Computed values

Q: What does DFT-r2SCAN give for ScAlO3 (R-3c)?
A: The hole effective mass mh* harmonically averaged over directions is 0.937 m_e.

Task: estimate the optB88-vdW result for SrCd2F6 (P-31m).
Answer: hole effective mass mh* harmonically averaged over directions 3.469 m_e

Task: estimate the DFT-HSE06 result for YScIn2N4 (P4/mmm, tetragonal).
Answer: mean atomic volume 12.8 Å^3/atom

Q: What does DFT-r2SCAN give for TiNbC2 (R3m, rhombohedral)?
A: The mean atomic volume is 10.9 Å^3/atom.